compound & case & method & remark & result \\
\hline
nonpolar o-phase (Pbcn) ZrO2 (110) film with 4 layers of metal ions and vacuum on both sides & indexed on a 5.0 × 5.6 × 5.2 Å cell, with 2 H2O taken up on each face per 39 Å² cell & r2SCAN+rVV10 & not checked against measurements; the Pbcn crystal isn't quite a minimum; it may have no barrier to the lower form; only metastable & relative energy (references: bulk monoclinic P21/c and free H2O, 0 K) 157.8 meV per cation; ΔE above the lowest-energy configuration found for the same film 29 meV per cation \\
a free-standing (110) film of 6 cation layers cut from tetragonal (P42/nmc) Hf0.5Zr0.5O2 & indexed on a 3.6 × 3.6 × 5.2 Å cell, Hf and Zr in alternate planes, with 4 H2O taken up on each face per 26 Å² cell & r2SCAN on r2SCAN+rVV10 geometries & not checked against measurements & relative energy (references: bulk monoclinic P21/c and free H2O, 0 K) -178.0 meV per cation; energy of the parent bulk crystal relative to the bulk monoclinic (P21/c) phase 114.1 meV per cation \\
freestanding HfO2 membrane with (110) faces and 2 cation layers, derived from the tetragonal P42/nmc polymorph & indexed on a 3.6 × 3.6 × 5.2 Å cell, with 2 H2O taken up on each face per 26 Å² cell & r2SCAN on r2SCAN+rVV10 geometries & not checked against measurements & relative energy (references: bulk monoclinic P21/c and free H2O, 0 K) -71.0 meV per cation; energy of the parent bulk crystal relative to the bulk monoclinic (P21/c) phase 147.5 meV per cation \\